{"formula": "hydrogen-passivated Si(100)-2×1 surface with a single H on every dimer atom", "case": "surface Si atom (bonded to H and 2 Si, and to C of the adsorbate; 0.1 Å above the adsorbate-free surface's top heavy atom) beside reacted acetic acid (inserted into a surface Si-Si bond), surface concentration Γ = 0.85 nm⁻²", "xc": "HSE06 ΔSCF on r²SCAN+rVV10 geometries", "remark": "other products may be lower", "Si 2p3/2 binding energy (referenced to the vacuum level of the adsorbate-free surface, calibrated to one measured line) [eV]": 104.37, "ΔEB(Si 2p3/2) relative to the substrate line [eV]": 0.46}